Within r²SCAN, rhombohedral Sn3Ge2 (space group R-3m) is found to have a volume of 30.1 Å³/atom. Within r²SCAN, rhombohedral Sc2YNdO6 (space group R3) is found to have a volume of 13.1 Å³/atom. YMo2N3 (space group Immm) was studied in r²SCAN, where its volume equals 11.5 Å³/atom. monoclinic Sn3InSb (space group C2/m) was studied in r2SCAN+rVV10, where its volume equals 35.0 Å³/atom.